Calculated properties

bare Mo(110) surface, surface Mo atom (bonded to 10 Mo, and to O of the adsorbate; 0.1 Å above the adsorbate-free surface's top heavy atom) beside reacted WOCl4 (split into Cl3OW (on Mo) and Cl (on Mo)), coverage 0.89 per nm² / RPBE ΔSCF on r2SCAN+rVV10 geometries (remark: its lab check passed, but had no case like this; other products may be lower) / Mo 3d5/2 core-level binding energy (CLBE, Fermi-level reference, aligned to one measured peak): 227.92 eV / Mo 3d5/2 CLS relative to the substrate component: 0.03 eV